First-principles data

We ran r²SCAN+D4 on sodium tetrachloroindate [P3m1] and found that its electron effective mass is 0.40 m_e.
We ran optB88-vdW on MgGeO₂ [P4mm] (1.5 GPa) and found that its electron effective mass is 0.59 m_e.